DFT results

| formula | space group | functional | result |
|---|---|---|---|
| Al₃H₆B₂C₃P₅O₂₀ | P2₁ | HSE06 hybrid DFT | calculated least direct gap 6.72 eV; density 2.23 g/cm³ |
| YAg3Si2O7 | P63/m | r2SCAN, without spin-orbit coupling, over all directions | electron effective mass 0.47 m_e |